DFT results

formula & symmetry & case & theory & net magnetic moment of the simulation cell (spin only) [Bohr magnetons] & maximum local spin moment [Bohr magnetons] \\
\hline
MgO$_{6}$Sc$_{2}$Sn & #146 & Cu substituting for Mg, sublattice concentration 1/4 & r2SCAN+D3(BJ) & 1 & 0.685 \\